Simulation summary

Calculations on Lu1 Ni1 Si2 (space group Cmcm) (r2SCAN structure, axes a < c < b) with r2SCAN with spin–orbit coupling + Boltzmann transport with a constant relaxation time (remark: the same calculation in r2SCAN missed its lab check on Hall coefficients for a constant mean free path; a component's sign depends on the scattering that is assumed) yield an ordinary weak-field Hall coefficient at 295 K (negative if electron-like) (field along a) of 3.18 ×10⁻¹⁰ m³/C, an ordinary weak-field Hall coefficient at 295 K (negative if electron-like) (field along b) of -0.037 ×10⁻¹⁰ m³/C, an ordinary weak-field Hall coefficient at 295 K (negative if electron-like) (field along c) of 1.96 ×10⁻¹⁰ m³/C and an ordinary weak-field Hall coefficient at 295 K (negative if electron-like) (averaged over directions) of 1.70 ×10⁻¹⁰ m³/C.

With RPBE//rev-vdW-DF2, we obtain for the reaction Sc(Me-amd)3(g) + 3/2 [AlH(CH3)2]2(g) → Al3Sc(s) + 3 CH3CHNCH3(g) + 3/2 C2H4(g) + 3 HCN(g) + 3 H2(g) + 3 CH4(g) (Me-amd: N,N'-dimethylacetamidinate) (remark: this method missed its lab check, putting depositions too far uphill) an electronic reaction energy of 6.61 eV, a reaction free energy with each gas at 1 bar (200 °C) of -1.03 eV, a reaction free energy with each gas at 1 bar (300 °C) of -2.44 eV and a reaction free energy with each gas at 1 bar (400 °C) of -3.84 eV.

Calculations on Rh(cyclo[CCHCHCHCH])(CO)2 adsorbed on Rh(111) precovered with 5.7 CO per nm² (1.57 nm² cell) with rev-vdW-DF2 (remark: this method missed its lab check on clean surfaces) yield a formation energy (against Rh(s), CH4(g), H2O(g) and H2(g)) of 6.87 eV.

Calculations on the adsorbed product of the step MoCl4* → MoCl3* + Cl* (earlier: MoCl5 dissociates at its bond to Cl) on bare Co(0001) (coverage 1.19 per nm²) with r2SCAN on r2SCAN+rVV10 geometries (remark: the product may have lower forms) yield a work function with the adsorbate of 5.04 eV.